Formula; Symmetry; Functional; Density of states within about 0.4 eV of the Fermi level [states/eV per atom]
BaAuZn2Ga; I4mm, No. 107; vdW-DF3-opt1; 0.500